{"compound": "Si3AsTe6", "space_group": "P21/m", "method": "r2SCAN+rVV10", "volume [Å³/atom]": 28.0}
{"compound": "B2 TaMo", "method": "DFT (r2SCAN)", "volume [Å³/atom]": 16.6}